Task: estimate the r2SCAN+rVV10 result for the reaction Ru(dmbd)(CO)3 → Ru(dmbd)(CO)2* + CO* (Ru(dmbd)(CO)3 = tricarbonyl(2,3-dimethylbutadiene)ruthenium) on clean Mo(110) surface (slab cell with a surface area of 1.12 nm²).
Answer: Ru-C distance at the transition state (a bond that the reaction breaks) 2.82 Å and lower bound on the transition state's imaginary frequency 34 cm-1

Q: What does r2SCAN+rVV10 give for the reaction Ru(tmm)(CO)3 → Ru(tmm)(CO)2* + CO* (Ru(tmm)(CO)3 = tricarbonyl(trimethylenemethane)ruthenium) on Ru(0001), with a quarter layer of O in hcp hollows (2×2) (1.01 nm² cell)?
A: The Ru-C distance at the transition state (a bond that the reaction breaks) is 2.16 Å and the lower bound on the transition state's imaginary frequency is 133 cm-1.